r2SCAN ΔSCF on r2SCAN+rVV10 geometries predicts that a C atom (in C2H5O; bonded to 3 H and C) of reacted Si(OEt)4 (split into C6H15O3Si (on O) and C2H5O (on Si)) on dried a-SiO₂ slab with a free OH coverage of 1.4 nm⁻² and strained Si exposed at the surface (surface concentration Γ = 0.69 nm⁻²) (remark: its lab check passed, but had no case like this; one small patch, and a learned potential made the glass; the surface is metastable, as it has a lower form; other products may be lower) has a binding energy Eb of the carbon 1s level with respect to the vacuum level of the surface without adsorbates (calibrated to one measured line) of 290.61 eV.